HSE06 gives Pt4Ni3Ga (No. 139) a magnetization M of 0.56 Bohr magnetons per atom.
r2SCAN gives Ca4MgCo3S8 (Fmm2) a magnetization M of 0.44 Bohr magnetons per atom.
r2SCAN predicts that the (0001) surface of VCo3 (R-3m) (8.0 Å film) (remark: doubtful) has a magnetization M of 0.58 Bohr magnetons per atom.
PBEsol predicts that a (100) film of Pt4Ni5 (about 8 Å thick ({110} on the underlying cubic axes), with Fe for the outermost Ni) has a magnetization M of 1.05 Bohr magnetons per atom.
PBEsol gives Ca4MnCoTa2O12 (No. 2) a magnetization M of 0.20 Bohr magnetons per atom.
HSE12s gives the (0001) surface of hexagonal Ni3In (4.2 Å thick) a magnetization M of 0.71 Bohr magnetons per atom.
r2SCAN+rVV10 gives Sr3Co2O4Cl2 (No. 139) a magnetization M of 0.43 Bohr magnetons per atom.
PBEsol gives BaYb2NiO5 (No. 71) (remark: 4f moments left out) a magnetization M of 0.12 Bohr magnetons per atom.